Computed values

crystal & space group & functional & bulk modulus [GPa] \\
\hline
MoO$_6$Pb$_3$ & P-1 & r2SCAN & 33 \\